{"compound": "D022 VAl3", "space_group": "#139", "method": "PBEsol+DMFT", "largest lasting moment of a d shell in the paramagnet [μB]": 0.130, "largest instantaneous moment of a d shell [μB]": 1.845}
{"compound": "As4 La2 Rh3 V1", "space_group": "#21", "system": "silicon substituting for arsenic (Si_As) (site 2 of 3), 1 out of 12", "method": "PBEsol+DMFT", "largest lasting moment of a d shell in the paramagnet [μB]": 1.757, "largest instantaneous moment of a d shell [μB]": 2.504}
{"compound": "SrCuCrAs2", "space_group": "I-4m2", "system": "(100) surface, 4.0 Å film", "method": "PBEsol+DMFT", "largest lasting moment of a d shell in the paramagnet [μB]": 3.655, "largest instantaneous moment of a d shell [μB]": 3.847}
{"compound": "TaMnPt2", "space_group": "P4/mmm", "method": "PBEsol+DMFT", "largest lasting moment of a d shell in the paramagnet [μB]": 2.095, "largest instantaneous moment of a d shell [μB]": 2.747}